According to r²SCAN on HSE06 geometries, B at the Si position neighboring Ge at the Si position in 4H-carborundum (4H polytype, charge 0, spin 1/2, on the hexagonal site of Si and the hexagonal site of Si, about C1 symmetry, nucleus: Si with 4 C at 1.86 to 1.90 Å, 1.86 Å from the atom with the most spin) has a spin-up minus spin-down electron count in the atom's Voronoi cell of 0.004 electrons.
At the HSE06 level, C at the O position neighboring C at the O position in o-hafnium(IV) oxide (#29) (charge -1, spin 1/2, on the O site with 4 Hf at a mean 2.18 Å and the O site with 4 Hf at a mean 2.18 Å, about C1 symmetry, nucleus: Hf with 6 O at 2.04 to 2.26 Å and 1 C at 2.45 Å, 3.55 Å from the atom with the most spin, mean of 2 alike) (remark: the electron may be partly the host's own) shows a spin-up minus spin-down electron count in the atom's Voronoi cell of 0.068 electrons, an integrated s spin density inside the atomic PAW sphere of 0.003 electrons, a local p-channel spin population (PAW-sphere projection) of 0.003 electrons and a d contribution to the site's PAW-sphere spin magnetisation of 0.053 electrons.